GGA-PBE predicts that an isolated sheet of CdGeBrCl₅ (remark: doubtful: it includes the strain energy of another functional's geometry) has a mixing enthalpy ΔH_mix with respect to CdGeBr₆ and CdGeCl₆ in the same 2D structure of 0.876 meV per atom.